Simulation summary

With r2SCAN, we obtain for near-interface H interstitial in SiO2/Si(110) (0.1 Å into the Si from interface 2, bonded to 2 Si at charge +1, bonded to 1 Si at charge -1) (remark: one site in one model; its depth differs with its charge; the same calculation in HSE06 missed its lab check) a transition level above valence band of Si (+1/-1) of 0.49 eV. Calculations on near-interface V_O in a HfO2/SiO2/Si(110) heterostructure (1.6 Å into the amorphous SiO2 from interface 2, the first interface of SiO2 with HfO2, at a site bonded to 2 Si) with r2SCAN (remark: one site in one model; a metastable level in HSE06; not converged with the cell's size; the same calculation in HSE06 missed its lab check) yield a transition level above valence band of Si (+2/+1) of 0.16 eV. With HSE06, we obtain for a near-interface Si dangling bond backed by three Si, HfO2 on Si(001) (distance from interface 2 0.7 Å, within Si, underside (001) face adjoining HfO2) (remark: one site in one model; one charge is only metastable; this method failed its lab check) a transition level above valence band of Si (+1/0) of -0.11 eV. Calculations on near-interface H interstitial in Si4O5N2/Si(001) (0.5 Å from interface 1 in a-Si4O5N2, bonded to 1 Si for q = +1 and to 1 Si for q = -1) with HSE06 (remark: one site in one model; one charge is only metastable; includes a wider rearrangement of the stack; a lower state of another sort isn't counted; the H stays a proton, with its electrons on the stack's own atoms; not converged with the cell's size; this method missed its lab check) yield a transition level above valence band of Si (+1/0) of 1.17 eV, a transition level below conduction band of Si (+1/0) of -0.04 eV, a transition level above valence band of amorphous Si4O5N2 (+1/0) of 3.64 eV, a transition level below conduction band of amorphous Si4O5N2 (+1/0) of 2.36 eV, a transition level above valence band of Si (0/-1) of -0.12 eV and a transition level below conduction band of Si (0/-1) of 1.25 eV. Calculations on near-interface H interstitial in Si3N4/Si(001) (0.3 Å into the Si from interface 2, bonded to 1 N at charge +1, bonded to 1 N at charge -1) with TASK (remark: one site in one model; one charge is only metastable; the H stays a proton, with its electrons on the stack's own atoms; the same calculation in HSE06 missed its lab check) yield a transition level above valence band of Si (0/-1) of 1.02 eV.